Calculated properties

Q: What does r2SCAN give for CoPdGa2 (space group P4/mmm)?
A: The nearest neighbours (Co–Ga) is 2.49 Å and the nearest neighbours (Pd–Ga) is 2.66 Å.

Task: estimate the r2SCAN+rVV10 result for GaGeSb (space group R-3m).
Answer: interband ε2 (3 eV) 21 and interband ε2 (5 eV) 11

Task: estimate the r2SCAN+rVV10 result for K2USb2Se6 (space group C2/m).
Answer: energy above hull 10 meV/atom, cohesive energy 3.69 eV/atom, density 4.97 g/cm³ and formation energy with spin-orbit coupling -0.993 eV/atom

Task: estimate the r2SCAN result for Sc5GaS4 (space group I4/m).
Answer: volume 18.4 Å³/atom

Q: What does r2SCAN+rVV10 shifted to the HSE06 gap give for Rb3TaTeSe3 (space group R3m)?
A: The refractive index at 589 nm (across c) is 2.31 and the refractive index at 589 nm (along c) is 2.36.

Task: estimate the r2SCAN result for La6Ir3Au2 (space group C2/m).
Answer: shear modulus 22.2 GPa, Young's modulus 58.0 GPa, Poisson ratio 0.31, density 8.93 g/cm³, hydrostatic bulk modulus 49.3 GPa and universal anisotropy index 0.48

Task: estimate the r2SCAN result for YScNi2Bi2 (space group Pm).
Answer: electrons per atom (filled shells, Bi 6s) 1.6, band centre from the valence band top (filled shells, Bi 6s) -11.64 eV, electrons per atom (filled shells, Bi 6p) 3.8 and band centre from the valence band top (filled shells, Bi 6p) -3.40 eV

Q: What does r2SCAN+U give for Sr3YNi2O8 (space group Amm2)?
A: The electrons per atom (filled shells, Y 4d) is 1.2, the band centre from the Fermi level (filled shells, Y 4d) is -2.50 eV, the electrons per atom (filled shells, Ni 3d) is 8.0, the band centre from the Fermi level (filled shells, Ni 3d) is -3.79 eV, the electrons per atom (filled shells, O 2p) is 5.1 and the band centre from the Fermi level (filled shells, O 2p) is -2.25 eV.

Task: estimate the r2SCAN result for NiAuF (space group Cmc21).
Answer: elastic constant (C11) 162 GPa, elastic constant (C12) 70.1 GPa, elastic constant (C13) 46.5 GPa, elastic constant (C22) 134 GPa, elastic constant (C23) 52.7 GPa and elastic constant (C33) 115 GPa

Q: What does r2SCAN give for CaZnPb (space group P63/mmc)?
A: The nearest neighbours (Zn–Pb) is 2.67 Å and the nearest neighbours (Ca–Zn) is 3.41 Å.

Task: estimate the HSE06 result for Cs2AuBr7 (space group I4/mmm).
Answer: computed least direct gap 2.00 eV, computed band gap with spin-orbit coupling 1.88 eV and computed least direct gap with spin-orbit coupling 2.01 eV

Task: estimate the r2SCAN result for MgTi2Sn (space group P4/mmm).
Answer: permittivity at 633 nm (ε1) 1.7 and permittivity at 633 nm (ε2) 20